Simulation summary

Task: estimate the r2SCAN meta-GGA result for the recoil ejection of AlF2 from the surface of F-bearing amorphous Al2O3, rearranged (AlF2 with its shared ligands kicked outward normal to the surface, its Al bonded to 4 surface O atoms and its F atoms making 2 bonds to surface Al, Al 2.99 Å under the uppermost atom, 1.11 nm², 0 K) (remark: a learned potential made the glass).
Answer: avg. Bader charge (bonded O neighbors, pre-kick) -1.65 e